First-principles data

Y8RuZn2 (space group C2/m) by r²SCAN -> Bader volume averaged over Y sites 21.5 Å3, Bader volume averaged over Ru sites 44.6 Å3, Bader volume averaged over Zn sites 37.8 Å3
AmOBr (space group P4/nmm) by r²SCAN -> Bader volume averaged over Am sites 19.0 Å3, Bader volume averaged over O sites 11.8 Å3, Bader volume averaged over Br sites 34.9 Å3
Ti4VNi3 (space group P4/mmm) by r²SCAN -> Bader volume averaged over Ti sites 10.8 Å3, Bader volume averaged over V sites 17.1 Å3, Bader volume averaged over Ni sites 17.0 Å3
Sr6Sb2AsP (space group P21/c) by r2SCAN+rVV10 -> Bader volume averaged over Sr sites 23.2 Å3, Bader volume averaged over Sb sites 67.2 Å3, Bader volume averaged over As sites 48.6 Å3, Bader volume averaged over P sites 45.3 Å3
Ba5La (space group Cm) by r²SCAN -> Bader volume averaged over Ba sites 55.5 Å3, Bader volume averaged over La sites 83.8 Å3
BBO (BaB2O4) (space group Pbcn) by r²SCAN -> Bader volume averaged over Ba sites 24.5 Å3, Bader volume averaged over B sites 1.7 Å3, Bader volume averaged over O sites 17.7 Å3
terbium arsenate (TbAsO4) (space group I41/amd) by r²SCAN -> Bader volume averaged over Tb sites 13.2 Å3, Bader volume averaged over As sites 7.6 Å3, Bader volume averaged over O sites 14.6 Å3
ErCd3 (space group Cmcm) by r²SCAN -> Bader volume averaged over Er sites 18.1 Å3, Bader volume averaged over Cd sites 24.4 Å3
SbTe (space group Imm2) by r2SCAN+rVV10 -> Bader volume averaged over Sb sites 29.4 Å3, Bader volume averaged over Te sites 38.0 Å3
LaFeNi2 (space group P63/mmc) by r²SCAN -> Bader volume averaged over La sites 23.0 Å3, Bader volume averaged over Fe sites 16.1 Å3, Bader volume averaged over Ni sites 16.2 Å3
CaMg6MnO8 (space group P4/mmm) by r2SCAN+U -> Bader volume averaged over Ca sites 9.7 Å3, Bader volume averaged over Mg sites 4.7 Å3, Bader volume averaged over Mn sites 9.5 Å3, Bader volume averaged over O sites 14.5 Å3
β-molybdenum monoboride (space group Cmcm) by r²SCAN -> Bader volume averaged over Mo sites 12.6 Å3, Bader volume averaged over B sites 8.1 Å3
Na2AgScI6 (space group R3) by r2SCAN+rVV10 -> Bader volume averaged over Na sites 9.9 Å3, Bader volume averaged over Ag sites 27.1 Å3, Bader volume averaged over Sc sites 11.6 Å3, Bader volume averaged over I sites 50.1 Å3
La2Ni7Al12 (space group P-6) by r²SCAN -> Bader volume averaged over La sites 21.1 Å3, Bader volume averaged over Ni sites 23.8 Å3, Bader volume averaged over Al sites 9.4 Å3
La2Pt9Ga (space group Cmmm) by r²SCAN -> Bader volume averaged over La sites 20.0 Å3, Bader volume averaged over Pt sites 18.9 Å3, Bader volume averaged over Ga sites 12.6 Å3
cesium tetrachlorozincate (Cs2ZnCl4) (space group Pnma) by r2SCAN+rVV10 -> Bader volume averaged over Cs sites 37.9 Å3, Bader volume averaged over Zn sites 12.3 Å3, Bader volume averaged over Cl sites 34.0 Å3
Ca4CuIn3 (space group P4/mmm) by r²SCAN -> Bader volume averaged over Ca sites 15.4 Å3, Bader volume averaged over Cu sites 32.0 Å3, Bader volume averaged over In sites 40.1 Å3
Cs2Ce2PaSe6 (space group C2/m) by r2SCAN+rVV10 -> Bader volume averaged over Cs sites 39.5 Å3, Bader volume averaged over Ce sites 21.6 Å3, Bader volume averaged over Pa sites 21.6 Å3, Bader volume averaged over Se sites 40.1 Å3
Ag2Ga12Te19 (space group P1) by r2SCAN+rVV10 -> Bader volume averaged over Ag sites 25.2 Å3, Bader volume averaged over Ga sites 17.7 Å3, Bader volume averaged over Te sites 41.6 Å3
Mn2Pd8Sn (space group C2/m) by r²SCAN -> Bader volume averaged over Mn sites 11.1 Å3, Bader volume averaged over Pd sites 16.3 Å3, Bader volume averaged over Sn sites 15.4 Å3
Mg6PdPt5 (space group Cmmm) by r²SCAN -> Bader volume averaged over Mg sites 5.2 Å3, Bader volume averaged over Pd sites 23.0 Å3, Bader volume averaged over Pt sites 26.4 Å3
Y2Ag2GeSi (space group P-6m2) by r²SCAN -> Bader volume averaged over Y sites 16.0 Å3, Bader volume averaged over Ag sites 22.3 Å3, Bader volume averaged over Ge sites 24.9 Å3, Bader volume averaged over Si sites 24.4 Å3
Ca6Pd2O (space group P21/c) by r²SCAN -> Bader volume averaged over Ca sites 17.5 Å3, Bader volume averaged over Pd sites 55.8 Å3, Bader volume averaged over O sites 17.3 Å3
CaMg5Sn6 (space group Immm) by r²SCAN -> Bader volume averaged over Ca sites 14.4 Å3, Bader volume averaged over Mg sites 8.2 Å3, Bader volume averaged over Sn sites 39.1 Å3